First-principles data

CCSD(T)//ωB97X-D3(BJ) predicts that the gas-phase dissociative electron attachment e⁻ + GeH(NH2)3 → GeH(NH2)2 + NH2⁻ (remark: not checked against measurements) has a thermochemical threshold at 0 K of 3.07 eV.
rev-vdW-DF2 predicts that Zn_Mo defect in a free-standing 2H-MoTe2 monolayer (remark: such values missed their lab check) has a (-/2-) CTL above the VBM of 1.30 eV, a (-/2-) CTL below the CBM of -0.19 eV and a vacuum-referenced (-1/-2) charge transition level of -3.78 eV.